DFT results

[DFT-PBEsol] Ba2Ag, slab model of the (100) surface, approximately 12 Å thick, with Cd on the outermost Ag sites: WF = 2.78 eV
[PBEsol+SOC] tetragonal FePd2Au(110) slab in P4/mmm, thickness t = 3.9 Å: WF = 5.11 eV
[vdW-DF2] PtFeO2, slab model of the (11-20) surface, thickness: approx. 8 Å, indexing: ordered cell, substitution: Co for outermost Fe: WF = 4.79 eV
[DFT-PBEsol] CdVO3 in Pnma, (100) surface, 7.1 Å film: WF = 3.51 eV
[hybrid DFT (HSE06)] tetragonal YSc4(110) slab in I4/mmm, thickness t = 9.3 Å: WF = 2.74 eV
[DFT-PBEsol] tetragonal CaRu2GeAs(100) slab in I4mm, thickness t = 4.2 Å: WF = 4.30 eV
[DFT (LDA)] GaO, slab model of the (110) surface, approximately 9 Å thick, with In on the outermost Ga sites: WF = 5.00 eV
[r²SCAN+rVV10] orthorhombic Ni3Al(100) slab in Pmmn, thickness t = 4.0 Å: WF = 4.97 eV
[r²SCAN+SOC] Ti2GeN in R-3m, (11-20) surface, 7.5 Å film: WF = 3.37 eV
[DFT (r2SCAN)] TaMoFe4 in P-3m1, (10-10) surface, 8.1 Å film (remark: doubtful): WF = 4.41 eV
[DFT-PBEsol] tetragonal Pt4Au5(110) slab in I4/mmm, thickness t = 6.0 Å: WF = 5.73 eV
[vdW-DF2] trigonal HfNbWC3(11-20) slab in P3m1, thickness t = 6.3 Å: WF = 4.28 eV
[mBEEF] TiIrCoGe in I-4m2, (100) surface, 9.6 Å film: WF = 4.26 eV
[hybrid DFT (HSE06)] Hf3MnN in Cmcm, (110) surface, 9.3 Å film (remark: doubtful: this k-mesh is coarse for a metal): WF = 3.29 eV
[MS-B86bl] AuIn8 in I4/mmm, (101) surface, 8.2 Å film: WF = 3.81 eV
[DFT (LDA)] monoclinic Mg6InGa5(010) slab in C2/m, thickness t = 12.9 Å: WF = 3.70 eV
[hybrid DFT (HSE06)] PdCu3, slab model of the (100) surface, approximately 7 Å thick, with Li on the outermost Cu sites: WF = 3.47 eV
[DFT (r2SCAN)] hexagonal Mg3La(0001) slab in P63/mmc, thickness t = 7.9 Å: WF = 3.26 eV
[r²SCAN+D3(BJ)-ATM+SOC] tetragonal Sr4SnP(101) slab in P4/mmm, thickness t = 17.4 Å: WF = 1.99 eV
[DFT (r2SCAN)] trigonal Sr2NiCu3Si2(11-20) slab in P3m1, thickness t = 10.2 Å: WF = 3.37 eV
[DFT (LDA)] orthorhombic Y4CN(110) slab in Imma, thickness t = 7.5 Å: WF = 2.08 eV
[DFT-PBEsol] trigonal Co2AlGe2(0001) slab in P-3m1, thickness t = 9.4 Å: WF = 4.70 eV
[HSE03] Cu5Sn in Cmmm, (100) surface, 7.6 Å film: WF = 4.35 eV
[DFT-PBEsol] MgZr2Mo in P4/mmm, (110) surface, 9.6 Å film: WF = 4.24 eV